Simulation summary

We ran scalar-relativistic r2SCAN on an isolated pair of neutral Zn and Ta atoms (lowest electronic state found, classical scattering by the repulsive part of the potential, Ta striking Zn at rest, by laboratory energy) (remark: not checked against measurements) and found that its nuclear stopping power per unit atomic number density at 377 eV is 636 eV Å², its nuclear stopping power per unit atomic number density at 1130 eV is 1220 eV Å², its nuclear stopping power per unit atomic number density at 3768 eV is 2350 eV Å² and its nuclear stopping power per unit atomic number density at 11303 eV is 3980 eV Å².
When an isolated system of one neutral oxygen atom and one neutral rubidium atom (lowest electronic state obtained, classical binary collision, repulsive part of the potential only, rubidium on oxygen at rest, incident energy in the lab frame) is calculated with scalar-relativistic r2SCAN (remark: not checked against measurements), the nuclear stopping power per unit atomic number density at 634 eV is 442 eV Å², the nuclear stopping power per unit atomic number density at 1903 eV is 802 eV Å², the nuclear stopping power per unit atomic number density at 6342 eV is 1270 eV Å² and the nuclear stopping power per unit atomic number density at 19026 eV is 1690 eV Å².
When an isolated system of one neutral vanadium atom and one neutral iridium atom (lowest electronic state obtained, classical binary collision, repulsive part of the potential only, iridium on vanadium at rest, incident energy in the lab frame) is calculated with scalar-relativistic r2SCAN (remark: not checked against measurements), the nuclear stopping power per unit atomic number density at 477 eV is 627 eV Å², the nuclear stopping power per unit atomic number density at 1432 eV is 1250 eV Å², the nuclear stopping power per unit atomic number density at 4773 eV is 2430 eV Å² and the nuclear stopping power per unit atomic number density at 14320 eV is 3980 eV Å².
When an isolated system of one neutral arsenic atom and one neutral lanthanum atom (lowest electronic state obtained, classical binary collision, repulsive part of the potential only, lanthanum on arsenic at rest, incident energy in the lab frame) is calculated with scalar-relativistic r2SCAN (remark: not checked against measurements), the nuclear stopping power per unit atomic number density at 285 eV is 676 eV Å², the nuclear stopping power per unit atomic number density at 856 eV is 1250 eV Å², the nuclear stopping power per unit atomic number density at 2854 eV is 2280 eV Å² and the nuclear stopping power per unit atomic number density at 8562 eV is 3590 eV Å².
When an isolated pair of neutral Cu and Zr atoms (lowest electronic state found, classical scattering by the repulsive part of the potential, Cu striking Zr at rest, by laboratory energy) is calculated with scalar-relativistic r2SCAN (remark: not checked against measurements), the nuclear stopping power per unit atomic number density at 170 eV is 314 eV Å², the nuclear stopping power per unit atomic number density at 509 eV is 596 eV Å², the nuclear stopping power per unit atomic number density at 1697 eV is 1130 eV Å² and the nuclear stopping power per unit atomic number density at 5090 eV is 1810 eV Å².
We ran scalar-relativistic r2SCAN on an isolated system of one neutral germanium atom and one neutral cadmium atom (lowest electronic state obtained, classical binary collision, repulsive part of the potential only, germanium on cadmium at rest, incident energy in the lab frame) (remark: not checked against measurements) and found that its nuclear stopping power per unit atomic number density at 165 eV is 352 eV Å², its nuclear stopping power per unit atomic number density at 494 eV is 684 eV Å², its nuclear stopping power per unit atomic number density at 1646 eV is 1250 eV Å² and its nuclear stopping power per unit atomic number density at 4938 eV is 1970 eV Å².
We ran scalar-relativistic r2SCAN on an isolated system of one neutral molybdenum atom and one neutral bismuth atom (lowest electronic state obtained, classical binary collision, repulsive part of the potential only, molybdenum on bismuth at rest, incident energy in the lab frame) (remark: not checked against measurements) and found that its nuclear stopping power per unit atomic number density at 146 eV is 373 eV Å², its nuclear stopping power per unit atomic number density at 438 eV is 707 eV Å², its nuclear stopping power per unit atomic number density at 1459 eV is 1330 eV Å² and its nuclear stopping power per unit atomic number density at 4377 eV is 2230 eV Å².
We ran scalar-relativistic r2SCAN on an isolated system of one neutral lithium atom and one neutral yttrium atom (lowest electronic state obtained, classical binary collision, repulsive part of the potential only, lithium on yttrium at rest, incident energy in the lab frame) (remark: not checked against measurements) and found that its nuclear stopping power per unit atomic number density at 108 eV is 30.4 eV Å², its nuclear stopping power per unit atomic number density at 323 eV is 45.1 eV Å², its nuclear stopping power per unit atomic number density at 1078 eV is 62.0 eV Å² and its nuclear stopping power per unit atomic number density at 3234 eV is 67.7 eV Å².
We ran scalar-relativistic r2SCAN on an isolated system of one neutral boron atom and one neutral technetium atom (lowest electronic state obtained, classical binary collision, repulsive part of the potential only, technetium on boron at rest, incident energy in the lab frame) (remark: not checked against measurements) and found that its nuclear stopping power per unit atomic number density at 1006 eV is 415 eV Å², its nuclear stopping power per unit atomic number density at 3017 eV is 720 eV Å², its nuclear stopping power per unit atomic number density at 10057 eV is 1100 eV Å² and its nuclear stopping power per unit atomic number density at 30171 eV is 1420 eV Å².
We ran scalar-relativistic r2SCAN on an isolated system of one neutral chromium atom and one neutral bismuth atom (lowest electronic state obtained, classical binary collision, repulsive part of the potential only, chromium on bismuth at rest, incident energy in the lab frame) (remark: not checked against measurements) and found that its nuclear stopping power per unit atomic number density at 125 eV is 200 eV Å², its nuclear stopping power per unit atomic number density at 375 eV is 370 eV Å², its nuclear stopping power per unit atomic number density at 1249 eV is 665 eV Å² and its nuclear stopping power per unit atomic number density at 3746 eV is 1080 eV Å².
When an isolated system of one neutral zirconium atom and one neutral tantalum atom (lowest electronic state obtained, classical binary collision, repulsive part of the potential only, zirconium on tantalum at rest, incident energy in the lab frame) is calculated with scalar-relativistic r2SCAN (remark: not checked against measurements), the nuclear stopping power per unit atomic number density at 150 eV is 321 eV Å², the nuclear stopping power per unit atomic number density at 451 eV is 643 eV Å², the nuclear stopping power per unit atomic number density at 1504 eV is 1250 eV Å² and the nuclear stopping power per unit atomic number density at 4512 eV is 2080 eV Å².
When an isolated system of one neutral sodium atom and one neutral silver atom (lowest electronic state obtained, classical binary collision, repulsive part of the potential only, sodium on silver at rest, incident energy in the lab frame) is calculated with scalar-relativistic r2SCAN (remark: not checked against measurements), the nuclear stopping power per unit atomic number density at 121 eV is 124 eV Å², the nuclear stopping power per unit atomic number density at 364 eV is 217 eV Å², the nuclear stopping power per unit atomic number density at 1213 eV is 357 eV Å² and the nuclear stopping power per unit atomic number density at 3639 eV is 508 eV Å².